NiPd6Se4 (P21212)
functional: a learned potential, on a structure that the potential relaxed and DFT didn't
V_MLIP (MLIP-relaxed geometry, not DFT-relaxed): 16.54 Å³/atom
MLIP formation energy (MLIP-relaxed structure, no DFT relaxation): -0.282 eV/atom
energy relative to competing phases from a machine-learning potential, on a geometry optimized with the potential but not with DFT: 35 meV per atom